DFT results

* Ba4Ta2O9 (P63/m), Hf substituting for Ba (site 2 of 3), 1 in 8: LDA (remark: doubtful: it includes the strain energy of another functional's geometry) ΔE_sub -0.83 eV
* YSc2Al3N6 (P-3m1), P substituting for N (next to 6 Al), 1 in 24: TM (remark: doubtful: it includes the strain energy of another functional's geometry) ΔE_sub 3.40 eV
* TiMnCoPt (F-43m), Ti-site Hf, 1-in-8 replacement: r²SCAN (remark: doubtful: it includes the strain energy of another functional's geometry) ΔE_sub -0.10 eV
* IrCo14Ni (P4/mmm), Co-site Au (site 5 of 5), 1-in-28 replacement: MACE-MPA-0 (machine-learned potential) ΔE_sub 0.88 eV
* CrFe3Sb4 (P-3m1), Sb-site In (next to 3 Cr and 3 Fe), 1-in-16 replacement: r²SCAN (remark: doubtful: the run may have ended in a false, metastable or unconverged electronic or spin state) ΔE_sub 0.26 eV
* In2S3 (Pbam), S-site Se (site 2 of 3), 1-in-24 replacement: r2SCAN+D3(BJ)-ATM (remark: doubtful: it includes the strain energy of another functional's geometry) ΔE_sub 0.21 eV
* Ti2Ir3Rh3 (P-6m2), Ti-site Mn (site 2 of 2), 1-in-6 replacement: PBEsol ΔE_sub 2.05 eV
* Rb2SrCdAs2 (P-4m2), Cd-site Ga, 1-in-4 replacement: PET-OMat-S (machine-learned potential) ΔE_sub 0.47 eV
* Cd6S5Se (R3), Cd-site Zn (site 1 of 4), 1-in-12 replacement: r2SCAN+D4 ΔE_sub -0.26 eV
* Mg4Pd3In (P4/mmm), Ag substituting for Mg, 1 in 16: PBEsol ΔE_sub 0.59 eV
* TiSnSe4 (P-3m1), Hf substituting for Sn, 1 in 8: rVV10 ΔE_sub -2.55 eV
* V2Ru3Zn (P4/mmm), Ru-site Cu (next to 6 Ru and 8 V), 1-in-12 replacement: PET-OMat-S (machine-learned potential) ΔE_sub 0.84 eV